Simulation summary

Q: What does rev-vdW-DF2//r2SCAN+rVV10 give for the etch step (*Si)(*SiH)2Si• + IF5(g) → (*Si)(*SiH)2SiF + IF4(g) (the dangling bond taking F from IF5) on Si(110):H (1 H per top Si) (supercell cross-section 1.25 nm²) (remark: r2SCAN+rVV10 missed its lab check on barriers; semilocal DFT tends to lower or remove radicals' barriers)?
A: The energy barrier from the adsorbed reactants to the transition state is 0.13 eV and the ETS (relative to separated reactants) is -0.38 eV.

Q: What does r²SCAN give for hydrogen interstitial near the heterointerface of an amorphous HfO2 film on amorphous Al2O3 (1.1 Å inside a-Al2O3 from interface 1, coordinated by 1 O (q = +1) or by 1 Al and 1 Hf (q = -1)) (remark: one site in one model; its depth differs with its charge; the same calculation in HSE06 missed its lab check)?
A: The effective correlation energy U for defect charge q = 0 is -3.24 eV.

Q: What does r2SCAN molecular dynamics give for the recoil ejection of CuO from the surface of initially bare Cu(111), then modified (added O: 1.5 per nm²) (kick along the outward normal to the group CuO as a whole with ligands that it shared with its neighbours, which has 9 Cu-Cu and 2 O-Cu bonds to the surface and whose Cu lies 1.09 Å below the highest atom, 0.66 nm² cell at 0 K, one trajectory after a recoil of 7.744 eV)?
A: The normal kinetic energy of CuO at 13.43 fs is 6.64 eV, the normal kinetic energy of CuO at 26.17 fs is 5.18 eV, the normal kinetic energy of CuO at 41.91 fs is 3.48 eV, the normal kinetic energy of CuO at 61.77 fs is 2.11 eV, the normal kinetic energy of CuO at 81.8 fs is 3.08 eV and the normal kinetic energy of CuO at 100.89 fs is 1.89 eV.

Task: estimate the ωB97M-V//r2SCAN+rVV10 result for the ligand transfer F* + Sn(CH3)4 → CH3* + SnF(CH3)3, which hands CH3 to a top Hf atom (originally bonded to 6 F) on HfF4 (100) surface (1.52 nm^2 surface supercell) (remark: r2SCAN+rVV10 missed its lab check on barriers).
Answer: intrinsic activation energy (relative to the adsorbed reactant) 0.56 eV, ETS relative to the separated reactants 0.01 eV and reverse barrier from the adsorbed products 0.68 eV